Calculated properties

crystal  space group  functional  remark  energy of mixing from Ag5PS4I2 and Ag5PS4Cl2 in the Amm2 structure [meV/atom]
Ag5ClIPS4  Pm, no. 6  PBE  doubtful: it includes the strain energy of another functional's geometry  -2.336